Simulation summary

When hexagonal MoP in P63/mmc, #194 is calculated with PBE, the ΔH_f is -0.63 eV/atom.

We ran r2SCAN on monoclinic HfSnO4 in C2/m, #12 (remark: doubtful: it includes the strain energy of another functional's geometry) and found that its ΔH_f is -2.76 eV/atom.

When monoclinic In2Ga3Al3N8 in Pm, #6 (Pm ordered phase, 60% dissimilar pairs) is calculated with LDA (remark: doubtful: it includes the strain energy of another functional's geometry), the ΔH_f is -0.88 eV/atom.

We ran PBEsol on orthorhombic MgCu3O4 in Amm2, #38 (remark: doubtful) and found that its ΔH_f is -0.97 eV/atom.

We ran PBEsol+D3(BJ) on SnSi5C3Ge3 in P3m1 (remark: doubtful: it includes the strain energy of another functional's geometry) and found that its ΔH_f is 0.37 eV/atom.

We ran PBE on tetragonal LuScO3 in I4/mcm, #140 and found that its ΔH_f is -3.22 eV/atom.

When tetragonal VO2 in I4/mmm, #139 is calculated with PBE, the ΔH_f is -2.37 eV/atom. When VO2 (P21/c) is measured, the formation enthalpy is -713 kJ/mol, or -2.46 eV/atom (298 K).

We ran SevenNet-0 (machine-learned potential) on cubic Pt3Al7 in Im-3m, #229 and found that its ΔH_f is -0.81 eV/atom.

When orthorhombic InB3N3P in Pmm2, #25 is calculated with PET-OMat-S+D3(BJ) (machine-learned potential), the ΔH_f is -0.11 eV/atom.

We ran PET-MAD-S 1.6+D3(BJ) (machine-learned potential) on trigonal GaYN2 in P3m1, #156 and found that its ΔH_f is -1.07 eV/atom.

We ran PET-MAD-S 1.6+D3(BJ) (machine-learned potential) on Cs2PtF6 in P-3m1 and found that its ΔH_f is -2.43 eV/atom.

When monoclinic MgGeO3 in Cm, #8 is calculated with MACE-MPA-0 (machine-learned potential), the ΔH_f is -2.09 eV/atom. As measured, MgGeO3 (phase not stated) has a formation enthalpy of -1208.3 kJ/mol (298 K).

When CuPt-ordered Ga2PAs is calculated with LDA (remark: doubtful: it includes the strain energy of another functional's geometry), the ΔH_f is -0.33 eV/atom.

We ran LAK on a 2D sheet of As6SSe4Te4 (remark: doubtful: it includes the strain energy of another functional's geometry) and found that its ΔH_f is 0.06 eV/atom.

We ran WC on Zr8Al4CN3 in P-3m1 (remark: doubtful: it includes the strain energy of another functional's geometry) and found that its ΔH_f is -1.19 eV/atom.

When tetragonal CeRhCd2In3 in P-4m2, #115 is calculated with PBE (remark: doubtful: it includes the strain energy of another functional's geometry), the ΔH_f is -0.34 eV/atom.